DFT-LDA gives Al₈As₇Sb (Pm) (+2.4% uniaxial strain along [010], other dimensions held) an effective mass of electrons of 0.13 mₑ.
r²SCAN gives Hf₃Si₃N₈ (Imm2) an effective mass of electrons of 0.53 mₑ.
GGA-PBE predicts that WRuAgAl (F-43m) has a cell volume per atom of 15 Å³/atom.
GLLB-SC predicts that RbAu₃Se₂ (P3̄m1) (+2.4% biaxial strain in the (0001) plane) has an effective mass of electrons of 0.37 mₑ.
GGA-PBE predicts that elemental mercury (P6/mmm) (remark: doubtful) has a lattice constant a of 5.618 Å, a unit-cell parameter c of 3.312 Å and a mean nearest-neighbour (NN) spacing of 3.267 Å.
SevenNet-l3i5 (machine-learned potential) gives Ag₆GaSb (Pmm2) a bulk modulus B0 of 80 GPa.
PBE0 predicts that wurtzite cadmium(II) sulfide (at 3 GPa) has a calculated energy gap of 2.8 eV. As measured, CdS (wurtzite, P63mc) at ambient pressure has a band gap of 2.42 eV (at Γ).
GGA-PBEsol predicts that In₂AlSbAs₂ (Imm2) has an E_form of -0.2 eV/atom.
GGA-PBEsol predicts that TiNbCN (P4/mmm) (remark: without LO-TO splitting) has an ω_max(Γ) of 608 cm^-1.
GGA-PBEsol gives CdZn₃O₄ (P4/mmm) a cell volume per atom of 11 Å³/atom.
SCAN predicts that InBAs₂ (P3m1) has a density of electronic states g(E) within roughly 0.2 eV on either side of the Fermi level of 0.142 states/eV per atom.
r²SCAN gives AlBN₂ (P3m1) a calculated energy gap of 4.2 eV.